YAu$_{4}$Zn$_{3}$ intermetallic (space group R$\bar{3}$m), (10$\bar{1}$0) face, film 6.4 angstroms in thickness
functional: N12
remark: doubtful: it includes the strain energy of another functional's geometry
E$_{surf}$: 1.05 J m⁻²

ordered GaAs$_{0.6}$Sb$_{0.4}$ (space group I$\bar{4}$m2), (100) face, film 8.3 angstroms in thickness
functional: HISS
E$_{surf}$: 0.65 J m⁻²

Na$_{3}$GaI$_{4}$ (sodium gallium iodide) (space group I4/mmm), (100) face, film 16.0 angstroms in thickness
functional: MACE-MPA-0 (machine-learned potential)
E$_{surf}$: 0.08 J m⁻²

Sc3Ru2Au (space group P4/mmm), (110) surface, 9.2 Å film
functional: HSE
remark: doubtful: it includes the strain energy of another functional's geometry
E$_{surf}$: 1.90 J m⁻²

V$_{2}$W$_{5}$ intermetallic (space group C2/m), (001) face, film 6.9 angstroms in thickness
functional: r²SCAN
E$_{surf}$: 4.01 J m⁻²

Cu2PSe4 (space group I-42m), (101) surface, 9.7 Å film
functional: MS-B86bl
remark: doubtful: it includes the strain energy of another functional's geometry
E$_{surf}$: 0.12 J m⁻²

Au$_{2}$SnSb (gold tin antimonide) (space group R$\bar{3}$m), (11$\bar{2}$0) face, film 4.1 angstroms in thickness
functional: r²SCAN
E$_{surf}$: 0.63 J m⁻²

Fr$_{2}$Zn$_{2}$Te$_{3}$ (francium zinc telluride) (space group C2/m), (010) face, film 4.5 angstroms in thickness
functional: mBEEF
remark: doubtful: it includes the strain energy of another functional's geometry
E$_{surf}$: 0.11 J m⁻²

PdCu$_{4}$Zn$_{5}$ intermetallic (space group P4/mmm), (110) face, film 6.3 angstroms in thickness
functional: MACE-MPA-0 (machine-learned potential)
remark: doubtful: the cells may differ in a second way, such as a distortion that only some of them made, so their differences needn't come from the stated change
E$_{surf}$: 1.01 J m⁻²

Ba$_{2}$N (barium nitride) (space group R$\bar{3}$m), (10$\bar{1}$1) face, film 16.8 angstroms in thickness
functional: HSE
remark: doubtful: it includes the strain energy of another functional's geometry
E$_{surf}$: 0.23 J m⁻²

KNi$_{2}$Sb$_{2}$P$_{2}$ (space group Immm), (100) face, film 12.6 angstroms in thickness
functional: r²SCAN
E$_{surf}$: 0.84 J m⁻²

La$_{6}$CN$_{2}$ (space group P$\bar{1}$), (001) face, film 8.3 angstroms in thickness
functional: DFT-LDA
remark: doubtful: it includes the strain energy of another functional's geometry
E$_{surf}$: 0.82 J m⁻²

ordered SrS$_{0.2}$Se$_{0.8}$ (space group I4/mmm), (100) face, film 4.4 angstroms in thickness
functional: HISS
remark: doubtful: it includes the strain energy of another functional's geometry
E$_{surf}$: 0.68 J m⁻²

MoPt$_{5}$ intermetallic (space group P$\bar{6}$2m), (10$\bar{1}$0) face, film 4.1 angstroms in thickness
functional: r2SCAN+SOC
remark: doubtful: it includes the strain energy of another functional's geometry
E$_{surf}$: 2.27 J m⁻²

GeSc$_{2}$Te$_{4}$ (space group I$\bar{4}$m2), (100) face, film 5.8 angstroms in thickness
functional: GGA-PBEsol
E$_{surf}$: 0.26 J m⁻²

ScPd2AgGa2 (space group P-3m1), (10-10) surface, 7.6 Å film
functional: r2SCAN+D3(BJ)
E$_{surf}$: 1.76 J m⁻²

Ti$_{2}$TaW$_{2}$Mo$_{4}$ intermetallic (space group C2/m), (001) face, film 6.7 angstroms in thickness
functional: MACE-MPA-0 (machine-learned potential)
E$_{surf}$: 2.67 J m⁻²

Cr$_{4}$Fe$_{5}$ intermetallic (space group I4/mmm), (100) face, film 8.3 angstroms in thickness
functional: GGA-PBEsol
remark: doubtful
E$_{surf}$: 3.16 J m⁻²

TaPt2 (space group Immm), (001) surface, 12.7 Å film
functional: vdW-DF-cx
remark: doubtful: it includes the strain energy of another functional's geometry
E$_{surf}$: 2.94 J m⁻²

PdCu8 (space group I4/mmm), (100) surface, 3.8 Å film
functional: GGA-PBEsol
E$_{surf}$: 1.90 J m⁻²

PtAl4Ge (space group P4/mmm), (101) surface, 10.3 Å film
functional: HSE
remark: doubtful: it includes the strain energy of another functional's geometry
E$_{surf}$: 0.95 J m⁻²

LaO$_{3}$ (lanthanum oxide) (space group Cmcm), (001) face, film 10.4 angstroms in thickness
functional: HSE
remark: doubtful: it includes the strain energy of another functional's geometry
E$_{surf}$: 0.58 J m⁻²

Zr$_{2}$BiO$_{2}$ (zirconium bismuth oxide) (space group I4/mmm), (101) face, film 10.6 angstroms in thickness
functional: GGA-PBEsol
E$_{surf}$: 1.33 J m⁻²

MgSnCoF$_{6}$ (magnesium tin cobalt fluoride) (space group P312), (11$\bar{2}$0) face, film 5.3 angstroms in thickness
functional: r2SCAN+rVV10
remark: doubtful: it includes the strain energy of another functional's geometry
E$_{surf}$: 0.50 J m⁻²

SrCuGaN (space group P4/nmm), (100) surface, 3.7 Å film
functional: rev-vdW-DF2
remark: doubtful: it includes the strain energy of another functional's geometry
E$_{surf}$: 1.01 J m⁻²

Ir$_{6}$CoGa$_{5}$ intermetallic (space group Immm), (001) face, film 19.1 angstroms in thickness
functional: r²SCAN
remark: doubtful: it includes the strain energy of another functional's geometry
E$_{surf}$: 1.53 J m⁻²

BaRh$_{2}$Zn intermetallic (space group R$\bar{3}$m), (11$\bar{2}$0) face, film 11.1 angstroms in thickness
functional: GGA-PBEsol
E$_{surf}$: 1.21 J m⁻²

Ba2MgSn6 (space group P-3m1), (10-10) surface, 6.0 Å film
functional: HISS
remark: doubtful: it includes the strain energy of another functional's geometry
E$_{surf}$: 0.41 J m⁻²

CaTiO$_{3}$ (calcium titanium oxide) (space group R$\bar{3}$), (10$\bar{1}$1) face, film 17.4 angstroms in thickness
functional: GGA-PBEsol
E$_{surf}$: 0.99 J m⁻²

BaN$_{6}$ (barium nitride) (space group P2$_{1}$/m), (010) face, film 6.5 angstroms in thickness
functional: HISS
remark: doubtful: it includes the strain energy of another functional's geometry
E$_{surf}$: 0.32 J m⁻²

VNbO$_{4}$ (vanadium niobium oxide) (space group I4$_{1}$/a), (001) face, film 12.6 angstroms in thickness
functional: WC
remark: doubtful: it includes the strain energy of another functional's geometry
E$_{surf}$: 0.55 J m⁻²

BaSe$_{3}$ (barium selenide) (space group Cmcm), (001) face, film 8.8 angstroms in thickness
functional: GGA-PBEsol
E$_{surf}$: 0.25 J m⁻²